DFT results

## Bi1 O5 Ru1 (P1)
HSE06 results
calculated least direct gap: 1.28 eV

## Se2 Te1 Zn3 (P3m1)
r²SCAN results
density: 5.41 g/cm³
energy above competing phases: 26 meV/atom
cohesive energy: 2.69 eV/atom